## 2H-tungsten(IV) selenide [No. 194], Ge_Se
DD-RSH-CAM results
nearest-neighbour Ge–W distance, charge state 0: 2.47 Å
magnitude of the Ge displacement from its lattice site for defect charge 0: 0.22 Å
nearest-neighbour Ge–W distance, charge state -1: 2.53 Å
magnitude of the Ge displacement from its lattice site for defect charge -1: 0.02 Å
nearest-neighbour Ge–W distance, charge state -2: 2.61 Å
magnitude of the Ge displacement from its lattice site for defect charge -2: 0.17 Å